| compound | symmetry | experiment | theory | result |
|---|---|---|---|---|
| Ba2TeCl2 | P-3m1, trigonal | - | r²SCAN+rVV10 | calculated density 4.29 g cm⁻³; decomposition energy (negative if stable) 18 meV per atom; E_coh per atom 4.56 eV per atom |
| PbSc3C | Pm-3m, cubic | - | r2SCAN | calculated density 6.26 g cm⁻³; E_coh per atom 5.32 eV per atom; density of states at the Fermi energy 0.51 per eV per atom |
| K2MgCl4 | I4/mmm | - | r2SCAN | calculated density 2.13 g cm⁻³; decomposition energy (negative if stable) 10 meV per atom; E_coh per atom 3.45 eV per atom |
| ordered NaI0.2Cl0.8 | I4/m, tetragonal | - | r2SCAN | calculated density 2.60 g cm⁻³; decomposition energy (negative if stable) 33 meV per atom; E_coh per atom 3.13 eV per atom |
| WRe47 | P-62m | - | r2SCAN | calculated density 20.97 g cm⁻³; decomposition energy (negative if stable) 15 meV per atom; density of states at the Fermi energy 0.72 per eV per atom |
| ThSi2 | I41/amd | density 7.79 g/cm³ (tetragonal) | PBE | calculated density 7.76 g cm⁻³; decomposition energy (negative if stable) 8 meV per atom; E_coh per atom 5.75 eV per atom; density of states at the Fermi energy 0.74 per eV per atom |
| AgAlO2 | Pna21 | - | r2SCAN | calculated density 5.44 g cm⁻³; decomposition energy (negative if stable) 83 meV per atom; E_coh per atom 5.14 eV per atom |
| monoclinic Na2CO3 | - | density 2.533 g/cm³ (monoclinic, 293 K), cohesive energy 2809.5 kJ/mol (298 K) | r²SCAN+rVV10 | calculated density 2.66 g cm⁻³; E_coh per atom 5.00 eV per atom |
| CaPd6Bi | I4/mmm | - | r2SCAN | calculated density 10.73 g cm⁻³; decomposition energy (negative if stable) 37 meV per atom; E_coh per atom 4.00 eV per atom; density of states at the Fermi energy 0.52 per eV per atom |
| BiAgCs2Br6 double perovskite | - | - | r²SCAN+rVV10 | calculated density 4.97 g cm⁻³; decomposition energy (negative if stable) -5 meV per atom; E_coh per atom 2.92 eV per atom |
| γ-MgH2 | Pbcn | MgH2 (P42/mnm): density 1.45 g/cm³ | PBEsol | calculated density 1.48 g cm⁻³ |
| NiLiP | P4/nmm, tetragonal | - | r²SCAN+rVV10 | calculated density 4.08 g cm⁻³; E_coh per atom 4.00 eV per atom; density of states at the Fermi energy 0.64 per eV per atom |
| Cu2La | P6/mmm, hexagonal | - | r2SCAN | calculated density 7.13 g cm⁻³; decomposition energy (negative if stable) -32 meV per atom; E_coh per atom 4.10 eV per atom; density of states at the Fermi energy 0.58 per eV per atom |
| Na5AuO2Se | P4/mmm | - | r²SCAN+rVV10 | calculated density 3.97 g cm⁻³; decomposition energy (negative if stable) -2 meV per atom; E_coh per atom 3.21 eV per atom |
| Al4UTh2 | Immm, orthorhombic | - | r2SCAN | calculated density 7.61 g cm⁻³; decomposition energy (negative if stable) 185 meV per atom; E_coh per atom 4.77 eV per atom; density of states at the Fermi energy 0.62 per eV per atom |
| wolframite-type TaScO4 | P2/c, monoclinic | - | r2SCAN | calculated density 6.89 g cm⁻³; decomposition energy (negative if stable) -71 meV per atom; E_coh per atom 7.37 eV per atom |